Calculated properties

Task: estimate the r2SCAN+rVV10 result for the etch step (*O)3SiCl + HF(g) + H2O(g) → (*O)3SiF + HCl(g) + H2O(g) (HF replacing Cl, with H2O as the proton's relay) on α-cristobalite SiO2(101) surface with 4.9 single silanols/nm² (A_cell = 1.63 nm²).
Answer: shift in the out-of-plane dipole per cell relative to the pre-step surface (positive toward vacuum, after reaction and loss of any volatile product) 0.05 e Å

Task: estimate the r2SCAN+rVV10 result for the etch step (*Si)2(*SiF)SiF + F2(g) → (*Si)2SiF2 + *SiF2 (F2 breaking the Si-Si dimer bond; biaxially strained by +2%) on F/Si(100)-(2×1) with F-Si-Si-F dimers (A_cell = 1.23 nm²).
Answer: shift in the out-of-plane dipole per cell relative to the pre-step surface (positive toward vacuum, after reaction and loss of any volatile product) -0.01 e Å